Calculated properties

When a $\mathrm{Hf_{V}}$ center in CsCl-type VRu (1-in-16 replacement) is calculated with HSEsol, the density of electronic states g(E) within roughly 0.4 eV on either side of the Fermi level is 1.072 states/eV per atom.
We ran LDA on a $\mathrm{Li_{Pd}}$ center in PdAl (P2$_{1}$3) (1-in-16 replacement) and found that its density of electronic states g(E) within roughly 0.4 eV on either side of the Fermi level is 0.235 states/eV per atom.